First-principles data

Calculations on O-vacancy defect near the interface of an amorphous Al2O3 film on amorphous SiO2 (5.2 Å from interface 1 on the amorphous Al2O3 side) with HSE06 (remark: one site in one model; the glass itself may hold the carrier; includes a wider rearrangement of the stack; the carrier is trapped on other atoms nearby; a lower structure may be missing; this method missed its lab check) yield a (+2/0) charge transition level above the a-Al2O3 VBM of 4.47 eV. Calculations on Sn_Zn defect near the interface between amorphous Al2O3 and the amorphous InGaZn4O7 beneath it (site in the amorphous Al2O3 film, 0.3 Å off interface 2, CN = 3 (O)) with HSE06 (remark: one site in one model; a metastable level; this method missed its lab check) yield a (+1/0) charge transition level above the a-Al2O3 VBM of 1.78 eV and a (+1/0) charge transition level below the CBM of amorphous Al2O3 of 3.66 eV. With HSE06, we obtain for interstitial H near the interface of amorphous Al2O3 on ZnO(11-20) (within amorphous Al2O3, 2.7 Å off interface 1, attached to 1 O in charge state q = +1, to 2 Al in charge state q = -1) (remark: one site in one model; one charge is only metastable; not converged with the cell's size; this method missed its lab check) a (+1/-1) charge transition level above the a-Al2O3 VBM of 3.66 eV and a (+1/-1) charge transition level below the CBM of amorphous Al2O3 of 1.78 eV. With HSE06, we obtain for an O vacancy near the interface of amorphous Al2O3 on bixbyite In2O3(001) (0.1 Å into the bixbyite In2O3 from interface 2, at a site bonded to 1 Al + 2 In) (remark: one site in one model; one charge is only metastable; this method missed its lab check) a (+2/0) charge transition level above the a-Al2O3 VBM of 2.31 eV and a (+2/0) charge transition level below the CBM of amorphous Al2O3 of 3.13 eV. Calculations on interstitial O near the interface of amorphous HfO2 on amorphous Al2O3 (4.9 Å into the amorphous Al2O3 from interface 1, bonded to 2 Al + 1 O at charge 0, bonded to 3 Al at charge -2) with HSE06 (remark: one site in one model; a metastable level; the defect moves or rebonds away from this site; not converged with the cell's size; its depth differs with its charge; this method missed its lab check) yield a (-1/-2) charge transition level above the a-Al2O3 VBM of 1.82 eV and a (-1/-2) charge transition level below the CBM of amorphous Al2O3 of 3.61 eV.